First-principles data

Within WC, the (001) surface of diamond cubic Si (space group Fd-3m) (8.2 Å film, hydrogen-capped) is found to have an ionisation energy of 5.14 eV.
The (11-20) surface plane of dibarium nitride (Ba2N) (space group #166) (t_film = 9.9 Å) was studied in rev-vdW-DF2 (remark: doubtful: it includes the strain energy of another functional's geometry), where its surface energy per unit area equals 0.37 J/m².